{"compound": "Mg7S5SeTe", "space_group": "R3m", "method": "PET-OMat-S (machine-learned potential)", "lowest zone-center optical phonon frequency (negative if imaginary) [1/cm]": 26.87}